Calculated properties

When MgBeSn2P4 (I-4) is calculated with SevenNet-0 (machine-learned potential), the energy of formation is -0.26 eV per atom.

When monoclinic barium bismuthate (C2/m) is calculated with rVV10 (remark: doubtful: it includes the strain energy of another functional's geometry), the energy of formation is -2.04 eV per atom.

When Pd2P (Cmc21) is calculated with PBEsol, the energy of formation is -0.49 eV per atom.

When BaIr2Sn2 (P4/nmm) is calculated with r2SCAN+D3(BJ)-ATM, the energy of formation is -0.50 eV per atom.

We ran PBEsol on Ag3PdAu2Sn8 (Pm) and found that its energy of formation is -0.15 eV per atom.

We ran r2SCAN+rVV10 on Zr2CoSi (Pmc21) and found that its energy of formation is -0.63 eV per atom.

When TaMoS2Se2 (P2/m) is calculated with PET-MAD-S 1.6 (machine-learned potential) (remark: doubtful: it includes the strain energy of another functional's geometry), the energy of formation is -0.97 eV per atom.

When Cs2AgCoI2Cl4 (C2/m) is calculated with r2SCAN, the energy of formation is -1.26 eV per atom.

When Y2Pt2Sn (P4/mbm) is calculated with LDA (remark: doubtful: it includes the strain energy of another functional's geometry), the energy of formation is -1.15 eV per atom.

We ran PET-OMat-S (machine-learned potential) on Sc6SbSe5 (C2/m) and found that its energy of formation is -1.47 eV per atom.

When Fe2Pd2Ni3Pt3 (P1) is calculated with LDA (remark: doubtful: it includes the strain energy of another functional's geometry), the energy of formation is -0.06 eV per atom.

When TaCrAlC (P-6m2) is calculated with LDA (remark: doubtful: it includes the strain energy of another functional's geometry), the energy of formation is -0.33 eV per atom.